Simulation summary

## vanadium molybdenum oxide V₂MoO₇ (P2₁/c)
r2SCAN+U+rVV10 results
volume: 10.6 Å³ per atom

## SrCoO₂F (P-1), no spin
r2SCAN+U results
volume: 12.8 Å³ per atom

## lithium tin nitride LiSn₂N₃ (Cmc2₁)
HSE06 results
volume: 14.0 Å³ per atom

## cesium protactinium selenide CsPaSe₃ (P6₃/mmc)
HSEsol results
volume: 33.9 Å³ per atom

## manganese zinc antimonide Mn₂Zn₃Sb₄ (Cmce)
r2SCAN+rVV10 results
volume: 20.7 Å³ per atom

## silver titanium sulfide Ag₅TiS₄ (P-1)
r2SCAN+rVV10 results
volume: 18.4 Å³ per atom

## LaAu3O6 (C2/c)
r2SCAN results
volume: 14.6 Å³ per atom

## BaZn3O4 (P21)
r2SCAN results
volume: 13.9 Å³ per atom

## tantalum boride Ta₃B (Pmmn)
r2SCAN results
volume: 14.7 Å³ per atom

## ScTiSbO6 (Pnc2)
r2SCAN+rVV10 results
volume: 11.0 Å³ per atom

## zinc nickel sulfide ZnNi₃S₄ (Pmn2₁)
r2SCAN+rVV10 results
volume: 15.2 Å³ per atom

## intermetallic ScSn₃Bi₅ (P4/nmm)
r2SCAN+rVV10 results
volume: 30.4 Å³ per atom